Computed values

Crystal; Case; Theory; Remark; Result
wurtzite-phase Al0.75Sc0.25N(0001) layer between two tungsten (110) contacts held at the same potential; film thickness: 8 cation planes, alloy order: zigzag minority-cation chains, electrodes: bcc W strained to the film, interfaces: abrupt, single domain; r²SCAN+rVV10; "this method missed its lab check; the electrode is strained by up to 6.7%; includes any change in the interface's bonding"; "change in electron barrier height on polarisation reversal (pointing away from the electrode minus towards it) -0.90 eV; Φ_n(P away from electrode) − Φ_n(P toward electrode), scaled to a thick film -0.86 eV; effective electrode screening length (λ_eff) -0.032 Å"
a shorted capacitor of polar (Pca21) Hf0.5Zr0.5O2 (001) on Ti-ended TiN(111) and under W(110); 8 cation planes thick, ordered alloy, rock-salt TiN and bcc W strained to fit the film, abrupt single-domain model, polarization counted from cubic fluorite, at the bottom electrode; LDA on r²SCAN+rVV10 geometries; "the same calculation in r2SCAN+rVV10 missed its lab check; includes any change in the interface's bonding"; change in electron barrier height on polarisation reversal (pointing away from the electrode minus towards it) 0.52 eV
(001)-oriented SrMoO3/P4mm-BaTiO3/SrMoO3 heterostructure with MoO2-terminated electrodes under short-circuit boundary conditions; t_FE = 17 cation layers, BaO-terminated, cubic perovskite SrMoO3 strained to the FE lattice, sharp interfaces, single domain; r²SCAN+rVV10; "this method missed its lab check; carriers spilled into the film in r2SCAN+rVV10, so barriers and fields reflect a pinned band edge, not the interface; includes any change in the interface's bonding"; "change in electron barrier height on polarisation reversal (pointing away from the electrode minus towards it) 0.56 eV; Φ_n(P away from electrode) − Φ_n(P toward electrode), scaled to a thick film 0.80 eV; effective electrode screening length (λ_eff) 0.104 Å"
wurtzite-phase Al0.67Sc0.33N(0001) layer between two aluminum (111) contacts held at the same potential; 8 cation planes thick, ordered alloy with zigzag chains of the rarer cation, fcc Al strained to fit the film, abrupt single-domain model, with 2/3 N added for each outermost cation at its top interface, at the bottom electrode; PBEsol on r²SCAN+rVV10 geometries; "the same calculation in r2SCAN+rVV10 missed its lab check; an electrode reconstructed; includes any change in the interface's bonding"; change in electron barrier height on polarisation reversal (pointing away from the electrode minus towards it) -0.07 eV